DFT results

When the RbSb2Se4 (001) surface (P-1, triclinic) (9.3 Å film) is calculated with DFT-PBEsol, the electron affinity is 3.40 eV. We ran DFT (r2SCAN) on neutral V_Rh in a sheet of RhGaSe3 (20-atom cell) (remark: doubtful) and found that its electron affinity is 5.58 eV. When the Sn2Si5C (010) surface (Cm, monoclinic) (3.9 Å film) is calculated with DFT (LDA), the electron affinity is 4.41 eV. When the Sr3CaS4 (110) surface (P4/mmm, tetragonal) (11.8 Å film) is calculated with AM05, the electron affinity is 1.59 eV. When the (001) surface of SrCa2Te3 (Immm) (6.8 Å film) is calculated with DFT-PBEsol, the electron affinity is 3.23 eV. We ran r²SCAN+D3(BJ) on the Cs5H4Br (110) surface (C2/m, monoclinic) (13.0 Å film) and found that its electron affinity is 0.41 eV. When a sheet of CdSn2O2Br2 (C2/m) (3 layers) is calculated with rVV10, the electron affinity is 3.97 eV. When the Cs2PbF6 (10-10) surface (P-3m1, trigonal) (11.1 Å film) is calculated with DFT (r2SCAN), the electron affinity is 3.26 eV. When a (0001) slab of Ba2NiF6 (about 9 Å thick (on the ordered crystal's own axes), with Sr for the outermost Ba) is calculated with rVV10, the electron affinity is 2.85 eV. We ran r²SCAN+SOC on the Ga5NAs4 (100) surface (Imm2, orthorhombic) (3.8 Å film) and found that its electron affinity is 3.57 eV. When a two-dimensional (2D) nanosheet of TiMo2S5Se (Cm, monoclinic) (1 layer) is calculated with r²SCAN+D3(BJ) (remark: doubtful), the electron affinity is 5.90 eV. When the (010) surface of sigma-Ni2P2O7 (P21/c) (14.7 Å film) is calculated with BEEF-vdW (remark: not the ground state), the electron affinity is 6.26 eV.